Calculated properties

r2SCAN predicts that triclinic WSb$_2$O$_6$(100) in P$\bar{1}$ (top layer O, then Sb) has a surface energy of 0.6 J/m^2.
r2SCAN predicts that tetragonal Ti$_2$La$_3$O$_7$(102) in I4/mmm (top layer TiO$_2$, then La) has a surface energy of 0.9 J/m^2.
r2SCAN predicts that trigonal Sc$_2$CaS$_3$(0001) in P$\bar{3}$m1 (top layer a half-occupied layer of Ca, then S) has a surface energy of 1.2 J/m^2.
r2SCAN gives the (230) surface of LaMg2NbN4 in Pmn21 (ending in half a plane of La2Mg4Nb2N6 over N) a surface energy of 1.4 J/m^2.
r²SCAN+rVV10 gives tetragonal TeSe(112) in I4/mmm (top layer TeSe, then TeSe) a surface energy of 0.2 J/m^2.
r2SCAN gives hexagonal Ru$_2$Mg$_4$LiH$_{13}$(0001) in P6$_3$/mmc (top layer MgH$_3$, then Ru) a surface energy of 0.5 J/m^2.
r2SCAN gives tetragonal Mn$_2$As(101) in P4/nmm (top layer Mn, then Mn and As) a surface energy of 1.2 J/m^2.
r2SCAN predicts that hexagonal SnAuSm(10$\bar{1}$0) in P6$_3$mc (top layer AuSn, then 2 Sm) has a surface energy of 1.4 J/m^2.
r2SCAN predicts that rhombohedral Ir$_3$Ca$_2$O$_8$(01$\bar{1}$2) in R$\bar{3}$m (top layer a half-occupied layer of Ir, then O) has a surface energy of 1.3 J/m^2.
r2SCAN predicts that tetragonal Ga$_3$Fe(100) in P4$_2$/mnm (top layer a half-occupied layer of Ga, then FeGa$_2$) has a surface energy of 1.6 J/m^2.
r2SCAN predicts that the (11-20) surface of CaRh3B2 in P6/mmm (ending in half a plane of Rh over CaRhB2) has a surface energy of 2.2 J/m^2.
When Ta (bcc, Im-3m) is measured, the mean surface energy is 2.8 J/m². r2SCAN gives the (100) surface of Ta in P-421m (ending in Ta over 2 Ta) a surface energy of 2.9 J/m^2.
r²SCAN+U gives triclinic MnCs$_3$O$_3$(001) in P$\bar{1}$ (top layer O, then Cs) (remark: The ionisation energy lies outside the usual range, so it may be wrong) a surface energy of 0.3 J/m^2.
r2SCAN gives orthorhombic ZnTa$_3$N(010) in Cmcm (top layer Zn, then 2 Ta) a surface energy of 2.6 J/m^2.
r2SCAN gives monoclinic Pd$_2$BaS$_4$(201) in P2$_1$/m (top layer S (out of 3 S), then S, 2 S (out of 3 S) and BaPd) a surface energy of 0.5 J/m^2.
r2SCAN gives monoclinic Au$_2$PtBa$_8$(001) in C2/m (top layer Au, then 4 Ba) a surface energy of 0.3 J/m^2.
r2SCAN gives the (10-11) surface of Zr2Al4C5 in R-3m (ending in C over Zr and Al) a surface energy of 2.8 J/m^2.
r2SCAN predicts that the (114) surface of ZrIn3 in I4/mmm (ending in ZrIn3 over ZrIn3) has a surface energy of 0.8 J/m^2.
r2SCAN gives orthorhombic Ni$_3$Lu$_2$B$_6$(110) in Cmmm (top layer 2 B, then Lu) a surface energy of 2.7 J/m^2.
r2SCAN predicts that the (10-1) surface of CaFeO3 in P21/c (ending in 2 O over O) has a surface energy of 1.0 J/m^2.
r²SCAN+rVV10 predicts that 1T-TiSe$_2$(0001) (top layer Se, then Ti) has a surface energy of 0.2 J/m^2.
r2SCAN predicts that cubic PtLi$_2$Sb(110) in F$\bar{4}$3m (top layer PtLi2Sb, then PtLi2Sb) has a surface energy of 0.7 J/m^2.
r2SCAN gives monoclinic IrYO$_5$(001) in C2/c (top layer a half-occupied layer of YO, then O) a surface energy of 0.9 J/m^2.
r2SCAN gives the (100) surface of Cu2Sb-type MnAlGe in P4/nmm (ending in MnAlGe over MnAlGe) a surface energy of 1.3 J/m^2.
r2SCAN predicts that Ruddlesden–Popper Ta$_2$SrK$_2$O$_7$(001) (top layer K, then O) has a surface energy of 0.2 J/m^2.
r2SCAN predicts that the (101) surface of β-BaZn2As2 in I4/mmm (ending in As over Zn) has a surface energy of 0.6 J/m^2.
r2SCAN predicts that the (10-10) surface of CsAuF6 in R-3 (ending in F over half a plane of F and F) has a surface energy of 0.1 J/m^2.
r2SCAN gives hexagonal PtBa(10$\bar{1}$0) in P6$_3$/mmc (top layer Ba, then 2 Pt) a surface energy of 0.6 J/m^2.
r²SCAN+rVV10 predicts that orthorhombic Ti$_2$Ag$_2$P$_2$S$_{11}$(001) in Pnma (top layer 2 S, then 2 Ag) has a surface energy of 0.2 J/m^2.
r²SCAN+rVV10 gives tetragonal ordered Mg$_{0.25}$Hg$_{0.25}$Cd$_{0.5}$S(101) in I$\bar{4}$2m (top layer a half-occupied layer of Hg, then S) a surface energy of 0.7 J/m^2.
r²SCAN+U gives monoclinic VB$_2$O$_4$(100) in C2/c (top layer B, then O) a surface energy of 0.5 J/m^2.
r²SCAN+rVV10 gives triclinic AgRb$_2$AsS$_4$(001) in P$\bar{1}$ (top layer S, then Rb) a surface energy of 0.2 J/m^2.